La2Hf2O7 in the amorphous state, reaction La-O + NH3 → La-NH2 + H-O of one molecule with one La-O bond, at a representative 2.55 Å La–O bond, with the attacked La coordinated by 8 O, and the leaving O by 1 Hf and 3 La at 101°, 111° and 115° to that bond by PBE0-D3(BJ) on r2SCAN+rVV10 geometries (remark: the same calculation in r2SCAN+rVV10 missed its lab check on reaction energies; a learned potential made the glass; other bonds change too; the search is unsure in glasses with a metal; the attacked bond doesn't fully break; includes a lasting rearrangement of the glass) => reaction energy relative to the gas-phase molecule and the pristine glass (negative = exothermic) 1.05 eV
non-crystalline Ga-Zn oxide of metal composition Ga:Zn = 5:1, O atom (bonded to 2 Ga and 1 Zn; 2.93 Å from the defect) at an O vacancy (charge 0; the missing O was bonded to 3 Ga; nearest metals Ga at 1.5 Å, Ga at 1.5 Å, Ga at 2.4 Å, Ga at 2.9 Å and Ga at 3.3 Å) by r²SCAN (remark: such values missed their lab check; a learned potential made the glass) => ¹⁷O NMR quadrupolar coupling parameter C_Q 4.52 MHz, quadrupole asymmetry parameter η 0.65
CH3OH* dissociation into CH3* and OH* on Rh(211) with 9.4 preadsorbed CO per nm², slab area 1.07 × 10⁻¹⁴ cm² per cell by r2SCAN+rVV10//rev-vdW-DF2 (remark: the same calculation in rev-vdW-DF2 missed its lab check on clean surfaces' barriers; the slab's lower magnetic state isn't used) => E_TS − E_IS, with the adsorbed reactant as initial state 1.98 eV, transition-state energy referenced to the vapor-phase reactant 1.01 eV, transition-state energy relative to that on the clean surface, both referenced to the gas phase 0.54 eV
antipolar orthorhombic (Pbca) Hf0.5Zr0.5O2 with Ce on 12.5% of the cation sites, clamped to the polar phase's (111) plane at 0% biaxial strain, in its own lowest orientation, one quasi-random Hf14Zr14Ce4O64 cell by r²SCAN (remark: not checked against measurements) => shortest lattice parameter of the pseudocubic cell 5.098 angstrom, median of the three pseudocubic lattice parameters 5.141 angstrom, pseudocubic long-axis length 5.290 angstrom
4H-SiC, B–Mg defect pair (B_C–Mg_Si), 4H, Q = -2, total spin S = 1/2, k-site C and k-site Si, approximate C_3v site symmetry by HSE06 => total spin population on the B atoms 0.53 electrons, total spin population on the C atoms 0.24 electrons, total spin population on the Mg atoms 0.11 electrons, total spin population on the Si atoms 0.12 electrons
baddeleyite (ZrO2), Ge–Si defect pair (Ge_Zr–Si_Zr), charge +1, spin 1/2, about C1 symmetry, nucleus: Ge with 5 O at 1.80 to 1.93 Å, part of the defect, 4.77 Å from the atom with the most spin by DD-PBE0 on HSE06 geometries (remark: the isotropic part lacks core polarization) => ⁷³Ge Fermi contact hyperfine interaction 0.11 MHz, anisotropic ⁷³Ge hyperfine coupling constant b (A∥ = a + 2b) -0.04 MHz
the reaction H2O* → OH* + H* on Mo(110) precovered with 3.6 PF3 per nm², 1.12 nm² cell by r2SCAN+rVV10//rev-vdW-DF2 (remark: the same calculation in rev-vdW-DF2 missed its lab check on clean surfaces' barriers) => E_TS − E_IS, with the adsorbed reactant as initial state 0.57 eV, activation barrier for the back reaction starting from separately adsorbed products 1.97 eV, transition-state energy relative to that on the clean surface, both referenced to the gas phase -0.10 eV
Ge(111), with one H on each top Ge atom, reaction Ge-H* + Ti(NMe2)4 → Ge-Ti(NMe2)3* + HNMe2 (ligand exchange on a hydrogen-ended surface), slab model with a 1.25 nm² lateral cell by r2SCAN+rVV10 (remark: not checked against measurements) => reaction energy after desorption of the gaseous product, relative to the separated reactants -0.33 eV
gas-phase ligand exchange PtH2(CH3)Cp + AlH3 → PtH3Cp + AlH2(CH3) by PBE0-D3(BJ)//ωB97X-D3(BJ) (remark: not checked against measurements) => molar reaction enthalpy Δ_rH at T = 298 K -71.8 kJ/mol
reaction Ir(cod)(Cp)* → Ir(cod)* + (Cp)* on Ir(211) precovered with 7.7 NH per nm², 1.82 nm² cell, cod: 1,5-cyclooctadiene by harmonic transition-state theory on optB88-vdW//rev-vdW-DF2 (remark: the same calculation in rev-vdW-DF2 missed its lab check on clean surfaces' barriers; a lower path may have been missed; DFT didn't follow the whole path; may be too fast, as any rise to the separated fragments isn't counted) => log10 of the reactive sticking coefficient at 300 °C, neglecting site blocking by the layer -11.6
N on O's site with added H near the interface of amorphous Al2O3 on amorphous In3GaZn2O8, 2.4 Å into the amorphous In3GaZn2O8 from interface 1 by HSE06 (remark: one site in one model; the glass itself may hold the carrier; the passivant doesn't stay bonded at the defect; includes a wider rearrangement of the stack; its depth differs with its charge; this method missed its lab check) => +5/0 CTL referenced to the VBM of amorphous In3GaZn2O8 1.52 eV
tetragonal polymorph of HfO2 (P42/nmc) with 6.25% of its cation sites taken by Sr and 6.25% by Mo, no applied stress, one SQS realization with cell contents Hf28Sr2Mo2O64 by PBEsol (remark: the same calculation in r2SCAN+rVV10 missed its lab check; the tetragonal cell is distorted, and is tetragonal only on average) => ⟨ε^S⟩, static relative permittivity 33.6, lowest principal static κ at fixed strain 26.1, intermediate principal static dielectric constant (strain-clamped) 33.0, largest eigenvalue of the static dielectric tensor at fixed strain 41.8